First-principles data

crystal  symmetry  system  method  remark  isotropic part of the ¹¹⁵In hyperfine interaction [MHz]  anisotropic ¹¹⁵In hyperfine interaction constant b (A∥ = a + 2b) [MHz]
bixbyite In2O3  Ia-3  interstitial O, charge +1, spin 1/2, about C1 symmetry, nucleus: In with 6 O at 2.16 to 2.23 Å, 4.69 Å from the atom with the most spin  r2SCAN on HSE06 geometries  the isotropic part lacks core polarization  -7.77  0.60
ZnGaInO₄  #10  Hf_In-Oᵢ associate, Ga and Zn ordered in rows, charge 0, spin 1/2, on the In site with 6 O at a mean 2.19 Å, about Cs symmetry, nucleus: In with 6 O at 2.09 to 2.25 Å, 4.45 Å from the atom with the most spin, mean of 2 alike  DD-PBE0 on HSE06 geometries  this charge is never the stable one; the isotropic part lacks core polarization  12.1  1.70